First-principles data

r²SCAN with HSE06 band edges gives the Moᵢ defect in cubic Dy₂O₃ (remark: a lower state may be missing; less sure for a partly filled d or f shell; an unsure finite-size correction; a charge may not be stable; the host's gap may be too narrow) a triple donor level (+2/+3) above Ev of 2.92 eV and a triple donor level (+2/+3) below Ec of 2.54 eV.

HSE06 predicts that the Al_Ga-Li_Zn complex in InGaZnO₄ [P2/m] (no cation disorder, net spin moment per supercell 2 μB in charge state +1 and 1 μB in charge state 0) (remark: the pair isn't bound at some charges) has a donor level (0/+1) above Ev of 0.24 eV and a donor ionization energy (0/+1) of 2.78 eV.

r2SCAN predicts that the Ga_Si-In_Si complex in diamond cubic Si (N↑ − N↓ equivalent to 0 μB at q = 0 and 1 μB at q = -1) (remark: this method missed its lab check) has an acceptor ionization energy (-1/0) of 0.41 eV and an acceptor level (-1/0) below Ec of 0.37 eV.

DD-RSH-CAM predicts that Er on Zr's site in ZrO2 [P42/nmc] (remark: this method missed its lab check; 4f levels left out) has a transition level (-1/+1) above Ev of 2.16 eV and a transition level (-1/+1) below Ec of 4.48 eV.

HSE06 predicts that the Na_Ga defect in monoclinic Ga₂O₃ (Ga sublattice position coordinated by 6 O atoms, mean separation 2.00 Å, total spin magnetization 2 μB (charge state +2), 1 μB (charge state +1)) has a double donor level (+1/+2) above Ev of 0.55 eV and a double donor level (+1/+2) below Ec of 3.66 eV.

r²SCAN+rVV10 with HSE06 band edges + a hydrogenic model with r²SCAN's band mass gives the N_Se defect in rhombohedral Bi₂Se₃ [R3̄m] (6c site, 3-fold coordinated by bismuth, average site–Bi distance 2.85 Å) (remark: spin-orbit coupling matters here, and is left out; this method missed its lab check) an acceptor ionization energy (-1/0) of 0.00 eV and an acceptor level (-1/0) below Ec of 0.81 eV.

r2SCAN gives the F_O-Hᵢ complex in HfZrO₄ [Pc] (O site, 1 Hf + 2 Zr neighbours at a mean 2.11 Å, net moment 1 μB at charge -1 and 0 μB at charge -2) (remark: one charge is never the lowest (negative U); this method missed its lab check) a double acceptor level (-2/-1) above Ev of 4.18 eV and a double acceptor level (-2/-1) below Ec of 0.29 eV.

HISS predicts that the Ti_La defect in hexagonal La₂O₃ (N↑ − N↓ equivalent to 1 μB at q = +2 and 0 μB at q = +1) (remark: the host itself traps this carrier about as well; this method missed its lab check) has a double donor level (+1/+2) above Ev of 1.13 eV and a double donor level (+1/+2) below Ec of 4.76 eV.